HSE06 gives FrK2F3 (space group #164) an enthalpy of formation of -2.70 eV per atom.